First-principles data

GGA-PBEsol run on MgCdTe2 in P3m1 (remark: doubtful) finished: static dielectric constant = 9.4
rSCAN run on (10-10) Mo3TlTe3 surface in P6_3/m, t_film = 8.4 Å finished: work function = 3.79 eV
r²SCAN run on B1 yttrium(III) nitride finished: lattice constant a = 4.896 Å, density = 5.824 g/cm³, mean distance to the nearest neighbour = 2.448 Å, mean distance from Y to its 6 nearest neighbours = 2.448 Å; vs measured: a = 4.877 Å (NaCl type, 296 K), density = 5.9 g/cm³ (cubic, theoretical (fully dense) density)
PBE+D3(BJ) run on Sb2S3 (antimony(III) sulfide) in R-3m, Se replacing S (Se_S) (3-fold site), sublattice concentration 1/21 finished: substitution energy = 0.08 eV
HSE run on ordered Zn0.5Cd0.5O in P-4m2 (remark: doubtful: it includes the strain energy of another functional's geometry) finished: energy of mixing from ZnO and CdO in the F-43m structure = 27.35 meV/atom
GGA-PBEsol run on (101) BaMn2P2 surface in I4/mmm, t_film = 10.8 Å finished: density of states within about 0.2 eV of the Fermi level = 0.694 states/eV per atom, spin polarisation near the Fermi level = -40.94 %, largest spin moment on one atom = 2.791 μB
SevenNet-l3i5 (machine-learned potential) run on ordered Al1.5In0.5O3 in Cm finished: shear modulus (Hill average) = 72.76 GPa, Young's modulus (Hill average) = 189.5 GPa, highest zone-centre vibration of the computed cell = 789.0 cm⁻¹, energy of mixing from In2O3 and Al2O3 in the C2/m structure = 38.97 meV/atom, Poisson's ratio (Hill average) = 0.302, longitudinal speed of sound in a polycrystal = 7.597 km/s
r2SCAN+rVV10 run on Zn3SiSe in P3m1, atomically thin sheet, 2 monolayers finished: density of states within about 0.2 eV of the Fermi level = 0.184 states/eV per atom
HSE06@PBE run on (11-20) SnSi5 surface in P3m1, H-passivated thin film, t = 4.0 Å finished: calculated band gap = 2.74 eV
HSE06@PBE run on ZrGe5N8 in R-3m, neutral antisite Zr on the Ge sublattice (Zr_Ge) (4-fold site), simulation box of 28 atoms finished: calculated widest gap near the Fermi level = 2.764 eV, calculated gap between filled and empty levels = 2.764 eV
r²SCAN run on MoCo2B4 in Immm, (001) surface, 6.2 Å film finished: surface energy = 2.59 J/m²
GGA-PBEsol run on (10-10) TiTaC2 surface in R-3m, t_film = 3.6 Å finished: surface energy = 3.28 J/m²
r²SCAN run on La3BiAl4O12 in Im-3m (remark: doubtful) finished: hole mass (harmonic mean over directions) = 1.489 m_e
rev-vdW-DF2 run on α-SnS in Pnma, sheet, 1 layer finished: mean distance to the nearest neighbour = 2.585 Å, height between the outermost atoms = 2.946 Å, lattice constant a = 4.053 Å, lattice constant b = 4.200 Å
GGA-PBEsol run on Te2GeO6 in P2_1/c finished: mean distance from Ge to its 6 nearest neighbours = 1.900 Å
GGA-PBEsol run on Pb3SiC2, neutral Si vacancy in a sheet, 24-atom cell, from the pure elements finished: formation energy = 2.21 eV